With rev-vdW-DF2//r2SCAN+rVV10, we obtain for tricarbonyl(cycloheptatriene)molybdenum adsorbed on a full inhibitor layer of (dimethylamino)trimethylsilane (bound by SiMe3(NMe2) + H* → SiC3H9* + C2H7N; 2.8 per nm²) on amorphous SiO2 with 4.1 OH/nm² (in-plane cell area 1.45 nm²) (remark: not checked against measurements; one patch of a glass that a learned potential made; the slab has a lower form) a molecular E_ads, negative for exothermic adsorption of -0.53 eV. With rev-vdW-DF2//r2SCAN+rVV10, we obtain for bis(ethylcyclopentadienyl)ruthenium adsorbed on a full inhibitor layer of aniline (bound by aniline → C6H6N* + ½ H2; 1.9 per nm²) on bare (0001) face of ruthenium (in-plane cell area 1.57 nm²) (remark: not checked against measurements) a molecular E_ads, negative for exothermic adsorption of -0.87 eV. With r2SCAN+rVV10, we obtain for methoxo(methyl)bis(methylcyclopentadienyl)hafnium adsorbed on a full inhibitor layer of pyridine (bound by pyridine → C5H4N* + ½ H2; 4.7 per nm²), less one molecule per cell, on bare (110) face of tungsten (in-plane cell area 1.48 nm²) (remark: not checked against measurements; the reference layer relaxed to a lower form) a molecular E_ads, negative for exothermic adsorption of -1.02 eV. With optB88-vdW//r2SCAN+rVV10, we obtain for bis(ethylcyclopentadienyl)ruthenium adsorbed on a full inhibitor layer of aniline (bound by aniline → C6H6N* + ½ H2; 2.6 per nm²), less one molecule per cell, on bare (110) face of molybdenum (in-plane cell area 1.54 nm²) (remark: not checked against measurements) a molecular E_ads, negative for exothermic adsorption of -0.92 eV.